Calculated properties

(Sr, Zr) co-substituted perovskite CaTiO₃ (1 Sr on Ca sites and 1 Zr on Ti sites per 8 formula units), one SQS supercell relaxed to zero stress, P1 symmetry by DD-PBE0 on r²SCAN+rVV10 geometries (remark: not checked against measurements) -> calculated band gap 4.01 eV
W(110) with one threefold-site O atom per two top-layer W atoms (2×1 periodicity), surface W atom (bonded to O and 10 W, and to C of the adsorbate; 1.1 Å below the adsorbate-free surface's top heavy atom) beside the adsorbed product of the step ZnEt2 → ZnEt* + Et*, surface coverage 0.88 nm⁻² by r²SCAN on r²SCAN+rVV10 geometries (remark: the product may have lower forms) -> Bader charge of W (ground state) 0.63 e, Bader charge of W (with the core hole, counting its charge) 0.07 e
CF₂C(O)CHC(CF)O* on Al/Cu-terminated η2-CuAl(001), Miller indices in the b < c < a setting by rev-vdW-DF2 -> shortest bond from adsorbate O to surface Al 1.81 Å, shortest bond from adsorbate C to surface Al 2.05 Å, shortest bond from adsorbate F to surface Al 1.97 Å, longest O-C bond length within the adsorbate 1.35 Å, longest C-C bond length within the adsorbate 1.55 Å, longest C-F bond length within the adsorbate 1.55 Å
Ir(111) slab with a p(2×2) array of O adatoms in threefold fcc positions (¼ monolayer), Cl atom (bonded to Mo; one of 2 alike) of intact adsorbed MoOCl4, surface coverage 0.98 nm⁻² by r²SCAN ΔSCF on r²SCAN+rVV10 geometries (remark: its lab check passed, but had no case like this; at best metastable, as a reacted form is lower) -> core-level Cl 2p3/2 binding energy (from the Fermi level, calibrated to one measured line) 197.31 eV
wurtzite AlN, aluminum vacancy defect next to a substitutional scandium impurity at the aluminum site (VAl–ScAl), M_tot = 2 μ_B at q = -1, M_tot = 1 μ_B at q = -2 by HISS (remark: such values missed their lab check) -> relaxation energy (charge -1, from the geometry of charge -2) 0.89 eV, Huang Rhys factor (charge -1, from the geometry of charge -2) 14, effective phonon energy (charge -1, along the -1/-2 configuration coordinate) 58 meV, relaxation energy (charge -2, from the geometry of charge -1) 0.91 eV, Huang Rhys factor (charge -2, from the geometry of charge -1) 13, effective phonon energy (charge -2, along the -1/-2 configuration coordinate) 61 meV
In-Ga-Zn oxide (amorphous, 2:1:2 metal atomic ratio), In atom (bonded to 6 O; 2.61 Å from the defect) at interstitial H (charge -1; as a hydroxyl; nearest metals Zn at 2.6 Å, In at 2.6 Å, In at 2.9 Å, In at 2.9 Å and In at 3.0 Å) by r²SCAN (remark: such values missed their lab check, which had only other elements; a learned potential made the glass; it may ionize in a larger cell; metals trap two of the electrons, and in HSE06 such forms are almost never as stable as charge +1) -> quadrupole coupling C_Q of ¹¹⁵In -91 MHz, field-gradient asymmetry η 0.60
amorphous GaZnO_x (Ga/Zn = 2/1), O atom (bonded to 2 Ga; 2.91 Å from the defect) at an O vacancy with two H 3.4 and 5.8 Å away (charge +2; as one H on metal and a hydroxyl; the missing O was bonded to 2 Ga and 1 Zn; the metals nearest to the vacant site are Ga at 1.7 Å, Ga at 2.0 Å, Zn at 2.2 Å, Ga at 3.3 Å and Zn at 3.4 Å) by r²SCAN (remark: such values missed their lab check; a learned potential made the glass; includes a lasting rearrangement of the glass) -> quadrupole coupling C_Q of ¹⁷O -5.26 MHz, field-gradient asymmetry η 0.62
β-Si₃N₄ (0001) covered by 6.0 F and 6.0 NH per square nanometre, Cl atom (bonded to Al; one of 3 alike) of intact adsorbed AlCl3, surface coverage 0.67 nm⁻² by PBEsol ΔSCF on r²SCAN+rVV10 geometries (remark: not checked against measurements) -> core-level Cl 2p3/2 binding-energy shift (relative to Cl bonded to Al in gaseous AlCl3) -1.82 eV
SiCl₄ adsorbed on Si-terminated IrSi(011) (b < a < c) precovered with 10.2 P nm⁻², surface cell area 1.57 nm² by optB88-vdW//rev-vdW-DF2 (remark: the same calculation in rev-vdW-DF2 missed its lab check on clean surfaces) -> adsorption energy (negative if bound) -0.47 eV, change in adsorption energy from the clean surface (positive if weaker) 0.08 eV
Ta₄N₃ (I4/mmm), chromium interstitial defect (Crᵢ), defect rock salt, vacancies ordered by RPBE on r²SCAN geometries (remark: not checked against measurements) -> solution energy (against bulk Cr) 5.77 eV
polar Pca2₁ Hf₀.₂₅Zr₀.₇₅O₂ containing Y on 6.25% of cation sites together with compensating O-site vacancies on 1.56% of O sites, zero pressure, one Zr₂₃Hf₇Y₂O₆₃ SQS by HSE06 (remark: not checked against measurements) -> Hill bulk modulus 206 GPa, Hill shear modulus 102 GPa
MgO (Fm-3m), N on O's site, net spin 1 μB at charge 0 and 0 μB at charge -1 by HSE06 (remark: the carrier changes its orbital on the way; from an extrapolated curve; such barriers missed their lab check, and real ones can be far lower) -> classical capture barrier from the configuration-coordinate curves (hole capture at charge -1) 0.28 eV
α-Al2O3 (R-3c), C on Al's site next to Zr on Al's site, charge -1, spin 1/2, about C1 symmetry, nucleus: C with 1 O at 1.28 Å and 1 Zr at 2.24 Å, part of the defect and with the most spin by r²SCAN on HSE06 geometries (remark: this charge is never the stable one) -> net spin on the atom (in its Voronoi cell) 0.681 electrons
loss of one H atom from adsorbed CH₃OH to the Mo(110) surface, leaving CH₃O* and H*, at a CH₂CHCHCH₂ precoverage of 1.8 per nm², surface cell area 1.12 nm² by harmonic transition-state theory on optB88-vdW//rev-vdW-DF2 (remark: the same calculation in rev-vdW-DF2 missed its lab check on clean surfaces' barriers; the layer has a lower arrangement that the search missed; any barrier to entering the layer is left out) -> log10 of the reaction probability per collision from the gas (300 °C, if the layer doesn't block it) 0.0
amorphous form of InGaZnO₄, O atom (of those within 4 Å) whose 1s level changes most at an O vacancy holding one H (charge -1; with two electrons trapped on metals) by r²SCAN ΔSCF (remark: not checked against measurements; a learned potential made the glass; without the cell's charged background, about 0.2 eV higher per unit of positive charge; most sites may ionize in a larger cell; some sites aren't minima in HSE06; some sites include a lasting rearrangement of the glass; most sites are probably less stable than at charge +1) -> core-level O 1s binding-energy shift (relative to its element's mean in the defect-free film, mean over the 7 sites where it's bonded to 2 In, 1 Ga and 1 Zn) 0.17 eV, core-level O 1s binding-energy shift (relative to its element's mean in the defect-free film, mean over the 4 sites where it's bonded to 2 In and 2 Zn) -0.49 eV, core-level O 1s binding-energy shift (relative to its element's mean in the defect-free film, mean over the 7 sites where it's bonded to 1 In, 1 Ga and 1 Zn) -0.37 eV, core-level O 1s binding-energy shift (relative to its element's mean in the defect-free film, mean over the 5 sites where it's bonded to 1 In, 1 Ga and 2 Zn) 0.06 eV, core-level O 1s binding-energy shift (relative to its element's mean in the defect-free film, mean over the 6 sites where it's bonded to 1 In and 3 Zn) -0.81 eV
hydroxylated wurtzite ZnO(0001) (5.6 bridging OH/nm²), N atom (in C9H17N2Zr; bonded to 2 C and Zr, and to Zn of the surface; one of 2 alike) of the adsorbed product of the step O-H* + ZrCp(NMe2)3 → O-Zr(C5H5)(NMe2)2* + HNMe2, surface coverage 0.92 nm⁻² by r²SCAN ΔSCF on r²SCAN+rVV10 geometries (remark: not checked against measurements; the slab has an unscreened polarization field; the product may have lower forms) -> core-level N 1s binding-energy shift (relative to N bonded to 2 C and Zr in gaseous ZrCp(NMe2)3, a mean over 3 such atoms) -1.84 eV, initial-state part of the N 1s shift (relative to N bonded to 2 C and Zr in gaseous ZrCp(NMe2)3, a mean over 3 such atoms) -0.75 eV, final-state (screening) part of the N 1s shift (relative to N bonded to 2 C and Zr in gaseous ZrCp(NMe2)3, a mean over 3 such atoms) -1.09 eV
RuSi (Pm-3m), Fe impurity, element-rich limits at μi = μi(pure element) or where a vacancy formation energy reaches zero, other compounds neglected by PBEsol on r²SCAN geometries (remark: the same calculation in r2SCAN missed its lab check) -> equilibrium activation energy of diffusion by Si vacancies, from its most stable site (Ru-rich) 3.56 eV, equilibrium activation energy of diffusion by Si vacancies, from its most stable site (Si-rich) 6.32 eV
single cobalt adatom on Ta(110) whose surface layer is a quarter Si by PBEsol (remark: the same calculation in r2SCAN+rVV10 missed its lab check on metal adatoms; the adatom is metastable, as it's lower once it enters or rearranges the surface; probably depends on the cell's size; the added element's arrangement is assumed) -> adsorption energy from the free atom (negative if bound) -5.826 eV
amorphous In-Ga-Zn oxide (In:Ga:Zn = 1:3:6), Zn atom (neighbours O at 1.91, 1.96 and 2.02 Å; H at 1.67 Å; nearest metal Zn at 2.88 Å; 1.67 Å from the defect) at an O vacancy with one H 2.4 Å away (charge -1; as H on metal; the missing O was bonded to 2 In, 1 Ga and 1 Zn; the metals nearest to the vacant site are In at 1.7 Å, Ga at 1.9 Å, Zn at 2.3 Å, In at 2.6 Å and Zn at 3.4 Å) by LAK on r²SCAN geometries (remark: such values missed their lab check; a learned potential made the glass; it may ionize in a larger cell; metals trap two of the electrons, and in HSE06 such forms are almost never as stable as charge +1) -> quadrupole coupling C_Q of ⁶⁷Zn -18.1 MHz, field-gradient asymmetry η 0.39
chlorine loss from adsorbed SiCl₃I (SiCl₃I* → SiCl₂I* + Cl*) on the Mo/Si-terminated (110) slab of tetragonal MoSi₂ by harmonic transition-state theory on rev-vdW-DF2 (remark: this method missed its lab check on barriers; the barrier may be too low, as DFT didn't follow the whole path) -> log10 of the forward rate constant in s⁻¹ (200 °C) 9.1, log10 of the forward rate constant in s⁻¹ (300 °C) 9.7, log10 of the forward rate constant in s⁻¹ (400 °C) 10.1, log10 of the backward rate constant in s⁻¹ (300 °C, per site at unit coverages) 3.9, log10 of the reaction probability per collision from the gas (300 °C) 0.0
gaseous NbCl5(thf), name: pentachloro(tetrahydrofuran)niobium by ωB97M-V//ωB97X-D3(BJ) -> Nb 4d share of the extra electron's orbital in the relaxed anion 68 %, Cl 3p share of the extra electron's orbital in the relaxed anion 26 %, share of the extra electron's orbital in the relaxed anion that lies outside the free atoms' occupied shells 6 %, root-mean-square radius of the extra electron's orbital in the relaxed anion 1.7 Å
alpha-quartz SiO₂ (P3₂21), boron interstitial defect (Bᵢ), N↑ − N↓ equivalent to 1 μB at q = +2 and 0 μB at q = +1, higher-lying local minimum at q = +1 by r²SCAN (remark: one charge is never the lowest (negative U)) -> mass-weighted displacement ΔQ between the charge states (+2/+1) 6.64 amu^½ Å, largest displacement of an atom between the charge states (+2/+1) 0.74 Å
one-layer-thick 2D MoS₂, one impact of a neutral 25 eV Cl atom, 0° incidence along the surface normal, b = 1.44 Å and b = 1.89 Å for two top-layer S atoms, Ts = 0 K by r²SCAN molecular dynamics (remark: the total energy wasn't well conserved; one trajectory, not a mean) -> kinetic energy of the atoms that stay (at the run's end, after 700 fs) 8.82 eV, gain in potential energy (at the run's end, after 700 fs) 9.76 eV, energy carried off by the damping that stands for the surrounding solid (at the run's end, after 700 fs) 5.89 eV
wurtzite ZnO with Li on 16.7% of the cation sites and Al on 16.7% of the cation sites, stress-free, one quasi-random Zn32Li8Al8O48 cell, uniform polarization reversal through the layered hexagonal structure by r²SCAN (remark: the same calculation in r2SCAN+rVV10 missed its lab check; real films switch at far lower fields) -> intrinsic coercive field from the path's steepest slope (forward) 15.9 MV/cm, intrinsic coercive field from the path's steepest slope (backward) 17.7 MV/cm
a single Y adatom on Ag(111) by PBEsol (remark: the same calculation in r2SCAN+rVV10 missed its lab check on barriers) -> hopping diffusion barrier in the easiest direction 0.027 eV
zinc-blende SiGe (F-43m), Nb on Si's site, an ordered alloy, charge -1, spin 1, about Td symmetry, nucleus: Nb with 4 Ge at 2.53 Å, part of the defect and with the most spin by r²SCAN on HSE06 geometries (remark: transition-metal guests' couplings missed their lab check; much of the isotropic part may be the PAW potential's error; the PAW potential put a test molecule's isotropic part far off; the orbital term is left out, and may be large; in a test radical the isotropic part was over 25% off the all-electron value) -> isotropic ⁹³Nb hyperfine coupling a -4.18 MHz
initially clean Al(110) with 4.4 Br atoms added per nm², recoil ejection of Br from the surface, Br recoil perpendicular to and away from the surface, outermost site, 1 Br–Al surface bond, cell area 0.90 nm², 0 K by r²SCAN (remark: this method missed its lab check on differences between elements' cohesive energies) -> frozen-atom removal energy (to take neutral Br far away with every atom frozen) 3.29 eV
RuAl (Pm-3m), anti-site disordering, S = 0.00, where S = 1 is full order and S = 0 a random alloy, magnetic moments started ferromagnetic by r²SCAN on PBEsol geometries (remark: a cell changed shape, which a film might not allow; it may no longer have this structure; this functional tends to overestimate metals' moments; relaxed without spin) -> density of states at the Fermi level 0.61 states/(eV atom), energy above the perfect crystal 0.360 eV/atom
interstitial hydrogen near the interface between amorphous Y₂O₃ and the underlying amorphous SiO₂, site in a-SiO₂ at 2.0 Å from interface no. 1, bound to 1 O in the +1 state and to 1 Si in the -1 state by HSE06 (remark: one site in one model) -> net spin moment (charge state +1) 0.00 μB, length of the H atom's shortest bond, to O (charge state +1) 0.975 Å, intrinsic atomic orbital (IAO) charge of the H atom (charge state +1) 0.40 e
TaN (Fm-3m), free-standing [110] NW (diameter 1.02 nm), 24 atoms per unit cell, composition Ta₁₂N₁₂ by r²SCAN (remark: magnetic here, unlike the bulk, perhaps spuriously) -> mean change in bond length on relaxing from the ideal cut -0.7 %, largest distance between nuclei across the wire 9.4 Å
amorphous InGaO_x (In/Ga = 1/2), O atom (bonded to 2 In and 2 Ga; 3.88 Å from the defect) at an O vacancy holding one H (charge +1; as H on metal; the missing O was bonded to 3 In and 1 Ga; nearest metals Ga at 1.9 Å, In at 2.1 Å, In at 2.3 Å, In at 2.7 Å and In at 3.6 Å) by HSE06 on r²SCAN geometries (remark: such values missed their lab check; a learned potential made the glass; the sign means little, as η is near 1) -> quadrupole coupling C_Q of ¹⁷O 2.93 MHz
polar Pca2₁ HfO₂ containing Al on 12.5% of cation sites together with compensating O-site vacancies on 3.12% of O sites, (111)-oriented film at 0% epitaxial strain, biaxial, one Hf₂₈Al₄O₆₂ special quasirandom structure, uniform switching through the Pbcm phase, oxygen ions passing through the cation planes by r²SCAN+rVV10 (remark: this method missed its lab check; a more distorted form of the stress-free polar phase is lower; real films switch at far lower fields) -> intrinsic coercive field from the path's steepest slope (forward) 20.0 MV/cm, intrinsic coercive field from the path's steepest slope (backward) 18.2 MV/cm